DFT results

With PBEsol, we obtain for Ag substituting for Cu in CoCuAl (F-43m) (1 in 8) a net spin moment of the cell of 6.085 μB and a largest spin moment on one atom of 0.860 μB.

With PBEsol, we obtain for a neutral germanium vacancy (site 8 of 9) in trigonal ordered Ge₀.₇₅Si₀.₂₅ (P3m1) (48-atom cell) (remark: doubtful) a net spin moment of the cell of 0.222 μB and a largest spin moment on one atom of 0.045 μB.

With PW91, we obtain for rhenium substituting for molybdenum (site 2 of 2) in hexagonal ordered W₀.₂₅Mo₀.₇₅S₂ (P-6m2) (1 in 12) (remark: doubtful) a net spin moment of the cell of 0.459 μB and a largest spin moment on one atom of 0.148 μB.

Calculations on aluminum substituting for silicon (6-fold site) in tetragonal silicon nitride (I4₁/amd) (1 in 12) with r2SCAN (remark: doubtful: the moment doesn't fit the electron count, so bands are partly filled on this k-mesh) yield a net spin moment of the cell of 0.554 μB and a largest spin moment on one atom of 0.073 μB.

Calculations on bromine substituting for selenium in a sheet of Sb₂SeTe₂ (under +0.75% of biaxial strain in its plane, 25% Br) with HSE06 (remark: doubtful) yield a net spin moment of the cell of 0.499 μB and a largest spin moment on one atom of 0.036 μB.

With PBE+D3, we obtain for a neutral nitrogen vacancy in sinoite (disilicon dinitride oxide) (30-atom cell) a net spin moment of the cell of 1 μB and a largest spin moment on one atom of 0.459 μB.

With r2SCAN, we obtain for Au substituting for Pt in Ti2Pt2GeSi (P-4m2) (1 in 16) (remark: doubtful: the moment doesn't fit the electron count, so bands are partly filled on this k-mesh) a net spin moment of the cell of 0.770 μB and a largest spin moment on one atom of 0.097 μB.

Calculations on gallium substituting for tin (site 2 of 2) in trigonal TiSn₂S₃Se₃ (P3m1) (1 in 8) with PBE+D3(BJ) (remark: doubtful) yield a net spin moment of the cell of 0.447 μB and a largest spin moment on one atom of 0.069 μB.